At the hybrid DFT (HSE06) level, wolframite-type indium vanadate shows a calculated energy gap of 3.0 eV.